Simulation summary

According to r²SCAN+rVV10, the reaction O-Sn(OMe)3* + H2O → O-Sn(OH)(OMe)2* + MeOH (co-reactant's ligand exchange; following O-H* + Sn(OMe)4 → O-Sn(OMe)3* + MeOH; the grafted Sn is bonded to one O and one OH of the surface) on hydroxylated wurtzite ZnO(0001) surface with a bridging OH density of 5.6 nm⁻² (1.08 nm² surface cell) (remark: the polar slab has an unscreened field) has a R(H-O) in the transition-state geometry, new bond of 1.24 Å, a R(Sn-O) in the transition-state geometry, new bond of 2.18 Å, a R(O-H) in the transition-state geometry, bond broken of 1.21 Å, a R(Sn-O) in the transition-state geometry, bond broken of 2.16 Å and a lower bound on the imaginary frequency of the transition state of 779 cm⁻¹.

At the r²SCAN+rVV10 level, the reaction OH* + NH3 → NH2* + H2O (surface group's replacement) on α-cristobalite SiO2(101) with a single-silanol density of 4.9 nm⁻² (1.63 nm² supercell) shows a saddle-point distance R(H···O) of the bond formed in the reaction of 1.50 Å, a saddle-point distance R(Si···N) of the bond formed in the reaction of 1.83 Å, a saddle-point distance R(N···H) of the bond broken in the reaction of 1.09 Å, a saddle-point distance R(Si···O) of the bond broken in the reaction of 2.44 Å and a lower bound on the imaginary frequency of the transition state of 264 cm⁻¹.